Computed values

MACE-MPA-0+D3(BJ) (machine-learned potential) run on monoclinic Hf2NiS4 in #8 finished: polycrystalline shear modulus in the Voigt-Reuss-Hill approximation = 45.30 GPa, Hill Young's modulus E_H = 117.1 GPa, highest Gamma-point phonon wavenumber of the calculated cell = 396.3 cm-1, Voigt-Reuss-Hill Poisson ratio ν_VRH = 0.293, polycrystalline longitudinal sound velocity = 4.689 km s⁻¹, aggregate shear-wave velocity V_S = 2.538 km s⁻¹